{"compound": "Tl2Fe3S4", "space_group": "C2/m", "system": "neutral Fe(Tl) center, 36-atom supercell, referenced to the pure elements", "method": "SevenNet-l3i5 (machine-learned potential)", "defect formation enthalpy ΔHf [eV]": 1.6}
{"compound": "SrSc2FeO6", "space_group": "R-3", "system": "neutral Vac(Sc) center, 30-atom supercell, referenced to the pure elements", "method": "DFT (r2SCAN)", "remark": "doubtful", "defect formation enthalpy ΔHf [eV]": 7.1}
{"compound": "Be2Sn2PAs3", "space_group": "C2", "method": "hybrid DFT (HSE06)", "lattice parameter along the a axis [Å]": 12.44, "b-axis lattice constant [Å]": 5.545, "lattice parameter c [Å]": 5.543, "mass per unit volume [g cm⁻³]": 4.954, "average nearest-neighbor distance [Å]": 2.305, "interaxial angle β in the conventional cell [degrees]": 116.3}
{"compound": "Sc2Zn2Sn", "system": "thin (100)-oriented layer, ~10 Å thick, indexed on the ordered crystal's axes, outermost Sc replaced by Hf", "method": "DFT (r2SCAN)", "WF [eV]": 4.0}
{"compound": "CdHgSnSiP4", "space_group": "Ama2", "method": "PET-MAD-S 1.6 (machine-learned potential)", "transverse elastic wave velocity in the polycrystal [km/s]": 2.458, "Debye temperature (elastic) [K]": 285.9}
{"compound": "MnIr3(1 1 1) surface", "space_group": "Pm-3m", "system": "8.7 Å thick film", "method": "BEEF-vdW", "density of states within about 0.2 eV of the Fermi energy [states/eV per atom]": 1.264, "degree of spin polarisation around EF [%]": 18.29, "largest local spin magnetic moment μ_spin [Bohr magnetons]": 3.504}
{"compound": "Ag2SnSSe2(0 1 0) surface", "space_group": "Cmc21", "system": "7.2 Å thick film", "method": "hybrid DFT (HSE06)", "calculated band-gap energy [eV]": 1.7}
{"compound": "Sc4Zn3Al", "space_group": "R-3m", "system": "neutral Vac(Sc) center (14-fold site), 32-atom supercell, referenced to the pure elements", "method": "vdW-DF-C09", "remark": "doubtful: it includes the strain energy of another functional's geometry", "defect formation enthalpy ΔHf [eV]": 2.7}
{"compound": "MnFe4Ni5", "space_group": "P4/m", "system": "(101) surface, 8.9 Å film", "method": "BLYP", "net magnetic moment μ [μB/atom]": 1.8}
{"compound": "Pd7InSb2As2", "space_group": "C2/m", "method": "DFT-PBEsol", "remark": "doubtful: it relaxed to a cell whose proportions differ from the given one's by over 8%", "compression modulus [GPa]": 117}
{"compound": "Mg3YLu2Ir2Au", "space_group": "Amm2", "method": "DFT-PBEsol", "E_form [eV atom⁻¹]": -0.6}
{"compound": "Sb4S2SeTe3", "space_group": "P1", "system": "Br substituting for Se, 1 in 4", "method": "DFT (LDA)", "calculated width of the largest electronic gap close to EF [eV]": 0.402, "calculated occupied-unoccupied gap [eV]": 0.000}